B13C2 (R-3m), r2SCAN structure / DFT-r2SCAN / (ρ₀λ)_a, constant mean free path 23.6 ×10⁻¹⁶ Ω m² / (ρ₀λ)_c, constant mean free path 13.0 ×10⁻¹⁶ Ω m² / ratio λ/⟨σ⟩ of mean free path to direction-averaged conductivity (constant λ) 18.5 ×10⁻¹⁶ Ω m²